DFT-HSE06 predicts that hexagonal AsRhSr (space group P6_3/mmc) has a bulk modulus B0 of 80 GPa.